Simulation summary

r²SCAN+rVV10 predicts that Fe6SiC2F6 in P-31m has a crystallographic density Dx of 4.861 g/cm3, an average nearest-neighbor distance ⟨dNN⟩ of 2.052 angstrom, an a-axis length of 5.377 angstrom, a cell length c of 6.838 angstrom and an average of the 6 shortest interatomic distances from the Fe site of 2.152 angstrom.